r²SCAN predicts that BaNa$_2$SiS$_3$Se [P1] has a median energy of the optical transitions of 6.931 eV.
GGA-PBEsol gives K$_2$PdSe$_2$ [Cmc2$_1$] a median energy of the optical transitions of 3.548 eV.